BiSe2Br4 (P-1) was studied in r2SCAN+rVV10, where its formation energy equals -0.49 eV per atom.
Within r²SCAN, WNi2Rh6 (#12) is found to have a nearest neighbours (W–Rh) of 2.59 Å, a nearest neighbours (Ni–Rh) of 2.61 Å and a nearest neighbours (Rh–Rh) of 2.63 Å.
Ba3Bi2PuO9 (P-3m1) was studied in r²SCAN, where its energy above hull equals 56 meV/atom, its cohesive energy equals 5.05 eV/atom, its density equals 7.78 g/cm³ and its formation energy with spin-orbit coupling equals -2.385 eV/atom.
Within r²SCAN, TiTa4Nb4 (I4/mmm) is found to have a formation energy of 0.02 eV per atom.